{"formula": "4H-silicon carbide", "case": "Fe replacing C (Fe_C), 4H polytype, quasi-cubic (k) C site, charge +1, 1 unpaired electron, Fe relaxed off the site, like an interstitial beside a vacancy", "xc": "r²SCAN", "Fe–Si distance for the 2 nearest Si atoms among the neighbors of Fe and of its initial site [Å]": 2.10, "Fe–Si stretching force constant for the 2 nearest Si atoms among the neighbors of Fe and of its initial site [eV/Å²]": 15.3, "iron–silicon separation (3rd closest Si atom neighbouring Fe or its initial position) [Å]": 2.12, "Fe–Si stretching force constant for the 3rd nearest Si among the neighbors of Fe and of its initial site [eV/Å²]": 13.0, "interatomic distance between Fe and the closest of the carbon atoms neighboring it or its unrelaxed position [Å]": 2.22, "k_stretch(Fe–C) for the C closest to Fe among those adjacent to it or to its initial site [eV/Å²]": 3.5}